| Crystal | Symmetry | Case | Method | Remark | Specific surface energy [J m-2] | experiment |
|---|---|---|---|---|---|---|
| CoWP (cobalt tungsten phosphide) | Pnma, orthorhombic | (001) surface, 6.7 Å thick | PBEsol | - | 2.85 | - |
| Ti-Ta-Al compound TiTaAl₄ | Amm2, orthorhombic | (010) surface, 5.8 Å thick | PBE | doubtful: it includes the strain energy of another functional's geometry | 1.76 | - |
| ordered Mg₀.₂₅Zn₀.₇₅O | P3m1, trigonal | (112̄0) surface, 8.0 Å thick | SevenNet-l3i5 (machine-learned potential) | - | 1.00 | - |
| NbSiAs | P4/nmm, tetragonal | (100) surface, 8.7 Å thick | LDA | doubtful: it includes the strain energy of another functional's geometry | 2.19 | - |
| PtO | P42/mmc | (101) surface, 10.7 Å film | PBEsol | - | 1.01 | - |
| orthorhombic magnesium silicon nitride | - | (010) surface, 16.2 Å thick | LAK | doubtful: it includes the strain energy of another functional's geometry | 2.13 | - |
| face-centered cubic aluminum | - | (001) surface, 22.1 Å thick | r²SCAN | - | 1.14 | Al (Fm-3m): mean surface energy 0.98 J/m² |
| Cu-Ni compound CuNi₃ | Pm3̄m, cubic | (111) surface, 10.1 Å thick | PBE | doubtful: it includes the strain energy of another functional's geometry | 1.76 | - |
| PtSeTe | P3m1, trigonal | (112̄0) surface, 7.8 Å thick | PET-OMAD-S (machine-learned potential) | - | 1.00 | - |
| fcc platinum | - | (001) surface, 21.8 Å thick | PBEsol | doubtful: it includes the strain energy of another functional's geometry | 2.29 | Pt (Fm-3m): mean surface energy 2.28 J/m² (polycrystal) |
| molybdenum phosphide | P6₃/mmc, hexagonal | (112̄0) surface, 6.4 Å thick | PBEsol | - | 2.42 | - |
| FeNiB2 | Pmn21 | (100) surface, 7.7 Å film | PET-OMat-S (machine-learned potential) | - | 2.78 | - |